Calculated properties

[HSE06+MBD (on r2SCAN+D3's structures)] BF3 (P63/m, No. 176), scheme: MBD, parts: molecules: lattice energy in HSE06+MBD = 21.0 kJ/mol